First-principles data

Q: What does HISS give for an a-Hf₀.₅Zr₀.₅O₂ film on a-SiO₂ (interface 2) (remark: one small model of the interface; the same calculation in HSE06 missed its lab check)?
A: The valence band offset, EV(a-Hf₀.₅Zr₀.₅O₂) − EV(a-SiO₂) is 0.61 eV and the conduction band offset (CBO) of amorphous SiO₂ relative to amorphous Hf₀.₅Zr₀.₅O₂, positive if the SiO₂ CBM is higher is 1.83 eV.